First-principles data

P-doped amorphous SiO2 (PSG) with eight Si atoms for every P atom (simulation cell Si₃₂P₄O₇₄), reaction P-O + HF → P-F + H-O of one molecule with one P-O bond, for cleavage of one typical 1.57 Å bond between the P under attack (bound to 4 O) and the departing O (bound to 1 P and 1 Si, bond angle 132°) by r²SCAN+rVV10 (remark: this method missed its lab check on reaction energies; the glass is a bond-switching model) => free energy of reaction (each gas at 1 bar, 25 °C) 0.39 eV, free energy of reaction (each gas at 1 bar, 400 °C) 0.96 eV, free energy of reaction (each gas at 1 bar, 900 °C) 1.69 eV
SiBCN (amorphous, 8 at% H, model formula Si₂₈B₂₄N₅₄C₈H₁₀), reaction Si-C + HBr → Si-Br + H-C of one molecule with one Si-C bond, representative scissile bond of 1.96 Å, attacked Si center bearing 3 N and 1 C, departing C bearing 1 B and 3 Si, angled 80°, 108° and 134° from that bond by r²SCAN+rVV10 (remark: this method missed its lab check on reaction energies; the glass is a bond-switching model; other bonds change too; this glass's gap and easiest reactions may be those of defects; the molecule splits at another bond first) => free energy of reaction (each gas at 1 bar, 25 °C) -1.00 eV, free energy of reaction (each gas at 1 bar, 400 °C) -0.38 eV, free energy of reaction (each gas at 1 bar, 900 °C) 0.43 eV
hydrogenated a-SiCN containing 39 atom % H (Si₃₆N₂₂C₂₈H₅₄ supercell), reaction Si-C + CH3OH → Si-OCH3 + H-C of one molecule with one Si-C bond, for one 1.89 Å bond chosen to give a low-energy product, with 1 H, 1 N and 2 C around the Si under attack and 1 H plus 3 Si around the leaving C, at 90°, 110° and 146° to the bond by r²SCAN+rVV10 (remark: this method missed its lab check on reaction energies; the glass is a bond-switching model) => free energy of reaction (each gas at 1 bar, 25 °C) -1.65 eV, free energy of reaction (each gas at 1 bar, 400 °C) -0.97 eV, free energy of reaction (each gas at 1 bar, 900 °C) -0.12 eV
amorphous-phase SrTiO₃, reaction Sr-O + H2O → Sr-OH + H-O of one molecule with one Sr-O bond, at a representative 2.59 Å Sr–O bond, with the attacked Sr coordinated by 7 O, and the leaving O by 1 Ti and 3 Sr at 106°, 110° and 118° to that bond by r²SCAN+rVV10 (remark: this method missed its lab check on reaction energies; a learned potential made the glass; other bonds change too; the search is unsure in glasses with a metal; the attacked bond doesn't fully break) => free energy of reaction (each gas at 1 bar, 25 °C) 0.54 eV, free energy of reaction (each gas at 1 bar, 400 °C) 1.17 eV, free energy of reaction (each gas at 1 bar, 900 °C) 1.98 eV
silicon-rich hydrogenated amorphous silicon nitride (SiN:H) with 13% H (modelled as Si52N56H16), reaction Si-N + HF → Si-F + H-N of one molecule with one Si-N bond, at one 1.75 Å bond picked as typical, with the attacked Si bonded to 1 H and 3 N, and the leaving N to 3 Si at angles of 108° and 125° to the bond by r²SCAN+rVV10 (remark: this method missed its lab check on reaction energies; the glass is a bond-switching model; the attacked bond doesn't fully break) => free energy of reaction (each gas at 1 bar, 25 °C) 0.80 eV, free energy of reaction (each gas at 1 bar, 400 °C) 1.39 eV, free energy of reaction (each gas at 1 bar, 900 °C) 2.17 eV
amorphous Ta3N5, reaction Ta-N + HF → Ta-F + H-N of one molecule with one Ta-N bond, at one 1.91 Å bond picked for a low product, with the attacked Ta bonded to 4 N, and the leaving N to 3 Ta at angles of 109° and 133° to the bond by r²SCAN+rVV10 (remark: this method missed its lab check on reaction energies; a learned potential made the glass; other bonds change too; the search is unsure in glasses with a metal; the molecule splits at another bond first; the attacked bond doesn't fully break) => free energy of reaction (each gas at 1 bar, 25 °C) -1.46 eV, free energy of reaction (each gas at 1 bar, 400 °C) -0.87 eV, free energy of reaction (each gas at 1 bar, 900 °C) -0.10 eV
amorphous Si-O-C network in which 9% of the atoms are C and none are H (model stoichiometry Si₄₂C₁₀O₆₄), reaction Si-O + HF → Si-F + H-O of one molecule with one Si-O bond, one bond selected for low E_TS, r = 1.67 Å, CN(attacked Si) = 4 O, CN(leaving O) = 2 Si, θ(Si–O–Si) = 133° by r²SCAN+rVV10 (remark: this method missed its lab check on reaction energies; the glass is a bond-switching model) => free energy of reaction (each gas at 1 bar, 25 °C) -1.33 eV, free energy of reaction (each gas at 1 bar, 400 °C) -0.78 eV, free energy of reaction (each gas at 1 bar, 900 °C) -0.07 eV
amorphous SiOCN with 11% H (modelled as Si40O40N18C10H14), reaction Si-O + H2 → Si-H + H-O of one molecule with one Si-O bond, at one 1.66 Å bond picked for a low product, with the attacked Si bonded to 2 O, 1 N and 1 C, and the leaving O to 2 Si at an angle of 172° to the bond by r²SCAN+rVV10 (remark: this method missed its lab check on reaction energies; the glass is a bond-switching model) => free energy of reaction (each gas at 1 bar, 25 °C) 0.59 eV, free energy of reaction (each gas at 1 bar, 400 °C) 1.07 eV, free energy of reaction (each gas at 1 bar, 900 °C) 1.72 eV
carbon-doped oxide (SiCOH) with one CH3 per Si (amorphous Si₂₂C₂₂O₃₃H₆₆ model), reaction Si-CH3 + HF → Si-F + CH4 of one molecule with one Si-CH3 bond, representative scissile bond of 1.84 Å, attacked Si center bearing 3 O and 1 C, departing C bearing 3 H and 1 Si, angled 109°, 111° and 113° from that bond by r²SCAN+rVV10 (remark: this method missed its lab check on reaction energies; the glass is a bond-switching model) => free energy of reaction (each gas at 1 bar, with the by-product removed to the gas, 25 °C) -1.56 eV, free energy of reaction (each gas at 1 bar, with the by-product removed to the gas, 400 °C) -1.53 eV, free energy of reaction (each gas at 1 bar, with the by-product removed to the gas, 900 °C) -1.46 eV
amorphous-phase AlN, reaction Al-N + H2 → Al-H + H-N of one molecule with one Al-N bond, one representative bond of length 1.9 Å between the attacked Al (bound to 4 N) and the departing N (bound to 4 Al, at 112°, 116° and 121° to the bond) by r²SCAN+rVV10 (remark: this method missed its lab check on reaction energies; a learned potential made the glass; other bonds change too; the search is unsure in glasses with a metal; the attacked bond doesn't fully break) => free energy of reaction (each gas at 1 bar, 25 °C) 1.25 eV, free energy of reaction (each gas at 1 bar, 400 °C) 1.75 eV, free energy of reaction (each gas at 1 bar, 900 °C) 2.42 eV
porous organosilicate glass (SiCOH) with a CH3:Si ratio of 2:3 (Si₂₇C₁₈O₄₅H₅₄ model), reaction Si-O + HBr → Si-Br + H-O of one molecule with one Si-O bond, one site picked for a low-lying TS, d(Si–O) = 1.64 Å, ∠Si–O–Si = 128°, attacked Si bound to 3 O + 1 C, leaving O to 2 Si by r²SCAN+rVV10 (remark: this method missed its lab check on reaction energies; the glass is a bond-switching model) => free energy of reaction (each gas at 1 bar, 25 °C) 0.37 eV, free energy of reaction (each gas at 1 bar, 400 °C) 0.90 eV, free energy of reaction (each gas at 1 bar, 900 °C) 1.55 eV
amorphous Al2SiO5, reaction Si-O + HF → Si-F + H-O of one molecule with one Si-O bond, at one 1.58 Å bond picked for a low transition state, with the attacked Si bonded to 4 O, and the leaving O to 1 Si and 1 Al at an angle of 142° to the bond by r²SCAN+rVV10 (remark: this method missed its lab check on reaction energies; a learned potential made the glass; other bonds change too; the search is unsure in glasses with a metal; the attacked bond doesn't fully break) => free energy of reaction (each gas at 1 bar, 25 °C) -0.04 eV, free energy of reaction (each gas at 1 bar, 400 °C) 0.56 eV, free energy of reaction (each gas at 1 bar, 900 °C) 1.34 eV
amorphous SiO2 of ordinary density, built by bond switching, reaction Si-O + H2O → Si-OH + H-O of one molecule with one Si-O bond, at one 1.62 Å bond picked for a low transition state, with the attacked Si bonded to 4 O, and the leaving O to 2 Si at an angle of 122° to the bond by r²SCAN+rVV10 (remark: this method missed its lab check on reaction energies; the glass is a bond-switching model; the attacked bond doesn't fully break) => free energy of reaction (each gas at 1 bar, 25 °C) 0.50 eV, free energy of reaction (each gas at 1 bar, 400 °C) 1.13 eV, free energy of reaction (each gas at 1 bar, 900 °C) 1.93 eV
amorphous-phase MgAl₂O₄, reaction Al-O + H2O → Al-OH + H-O of one molecule with one Al-O bond, for a representative 1.82 Å bond between the Al under attack (bound to 5 O) and the leaving-group O (bound to 2 Al and 1 Mg, at 98° and 116° to the bond) by r²SCAN+rVV10 (remark: this method missed its lab check on reaction energies; a learned potential made the glass; other bonds change too; the search is unsure in glasses with a metal; the molecule falls apart with no barrier; includes a lasting rearrangement of the glass) => free energy of reaction (each gas at 1 bar, 25 °C) 0.86 eV, free energy of reaction (each gas at 1 bar, 400 °C) 1.53 eV, free energy of reaction (each gas at 1 bar, 900 °C) 2.39 eV
hydrogenated amorphous silicon carbide (SiC:H) with 42% H (modelled as Si40C44H60), reaction Si-Si + HF → Si-F + H-Si of one molecule with one Si-Si bond, at one 2.48 Å bond picked as typical, with the attacked Si bonded to 3 C and 1 Si, and the leaving Si to 3 C and 1 Si at angles of 99°, 107° and 110° to the bond by r²SCAN+rVV10 (remark: this method missed its lab check on reaction energies; the glass is a bond-switching model) => free energy of reaction (each gas at 1 bar, 25 °C) 0.59 eV, free energy of reaction (each gas at 1 bar, 400 °C) 1.21 eV, free energy of reaction (each gas at 1 bar, 900 °C) 2.02 eV
amorphous-phase Ta₂O₅, reaction Ta-O + HF → Ta-F + H-O of one molecule with one Ta-O bond, bond selected as typical, Ta–O distance 1.9 Å, first shell of 6 O for the attacked Ta and 3 Ta for the leaving O, Ta–O–Ta angles involving the bond 125°, 140° by r²SCAN+rVV10 (remark: this method missed its lab check on reaction energies; a learned potential made the glass; the search is unsure in glasses with a metal; the molecule splits at another bond first; the attacked bond doesn't fully break) => free energy of reaction (each gas at 1 bar, 25 °C) 0.95 eV, free energy of reaction (each gas at 1 bar, 400 °C) 1.55 eV, free energy of reaction (each gas at 1 bar, 900 °C) 2.33 eV
borophosphosilicate glass with three B and two P to 14 Si (modelled as Si28B6P4O75), reaction P-O + NH3 → P-NH2 + H-O of one molecule with one P-O bond, at one 1.57 Å bond picked as typical, with the attacked P bonded to 4 O, and the leaving O to 1 P and 1 Si at an angle of 138° to the bond by r²SCAN+rVV10 (remark: this method missed its lab check on reaction energies; the glass is a bond-switching model) => free energy of reaction (each gas at 1 bar, 25 °C) 0.84 eV, free energy of reaction (each gas at 1 bar, 400 °C) 1.49 eV, free energy of reaction (each gas at 1 bar, 900 °C) 2.31 eV